{"formula": "Al4PSbAs2", "sg": "Cm", "xc": "DFT-PBE", "remark": "doubtful", "static dielectric constant": 12.0}
{"formula": "SnSb2Te4", "sg": "#166", "case": "nanosheet, 2 layers", "xc": "DFT-PBEsol", "valence band maximum below the vacuum level [eV]": 4.77}
{"formula": "ordered Ga0.5Al0.5Sb", "sg": "#8", "xc": "DFT-PBE", "computed band gap [eV]": 0.50}
{"formula": "L12 Fe3Pd", "sg": "#221", "xc": "PET-OMat-S (machine-learned potential)", "ΔHf [eV per atom]": 0.07}
{"formula": "Ga2Al2As3Sb", "sg": "#160", "case": "neutral point defect V(Ga) (next to 4 As), 32-atom cell, from the pure elements", "xc": "SevenNet-l3i5+D3(BJ) (machine-learned potential)", "E_f [eV]": 2.07}
{"formula": "HfTa2O6", "sg": "#139", "case": "(100) surface plane, 7.1 Å film", "xc": "DFT-PBEsol", "work function Φ [eV]": 3.03}
{"formula": "NbWO4", "case": "(100) slab, about 10 Å thick ({110} on the underlying tetragonal axes)", "xc": "DFT-PBEsol", "work function Φ [eV]": 4.63}
{"formula": "ordered Ge0.5Si0.5O2", "sg": "#109", "case": "point defect Al(Ge), 1 in 6", "xc": "DFT-PBEsol", "lattice parameter along the a axis [angstrom]": 6.090, "c-axis length [angstrom]": 5.566, "avg. dopant–NN distance (6 neighbors) [angstrom]": 1.876, "ΔV/V (per-atom volumes) [%]": -0.335}
{"formula": "SnPtS2Se2", "sg": "#10", "xc": "DFT (LDA)", "cell volume per atom [Å³/atom]": 21.4}
{"formula": "ScP", "sg": "#194", "case": "(11-20) surface plane, 7.4 Å film", "xc": "DFT-PBE", "work function Φ [eV]": 3.92}
{"formula": "ordered Ga0.5Al0.5As", "sg": "#8", "case": "point defect Si(Ga) (site 2 of 2), 1 in 9", "xc": "DFT-PBEsol", "substitution energy [eV]": 1.40}
{"formula": "K2Pb2Si2O7", "sg": "#147", "case": "(10-10) surface plane, 5.0 Å film", "xc": "HSE06+D3(BJ)", "computed minimum direct energy gap [eV]": 4.352}
{"formula": "WMoN", "sg": "#109", "xc": "DFT (r2SCAN)", "density of states within about 0.2 eV of the Fermi energy [states/eV per atom]": 0.601}
{"formula": "W2MoS5Se", "sg": "Cm", "xc": "PET-OMat-S+D3(BJ) (machine-learned potential)", "remark": "without LO-TO splitting", "highest optical phonon frequency at Γ [1/cm]": 433}
{"formula": "ScCl3", "sg": "#148", "case": "nanosheet, 3 layers", "xc": "PBE+D3(BJ)", "EA [eV]": 4.33}
{"formula": "InGaScAlO6", "sg": "#8", "xc": "DFT-PBE", "cell volume per atom [Å³/atom]": 12.1}